| Formula | Symmetry | System | Functional | EA [eV] |
|---|---|---|---|---|
| Ba₂HfOS₃(010) surface | No. 71 | 10.0 Å film | r2SCAN+D3(BJ) | 2.43 |
| Sr₃As₂(010) surface | No. 71 | 8.9 Å film | sX-LDA | 3.00 |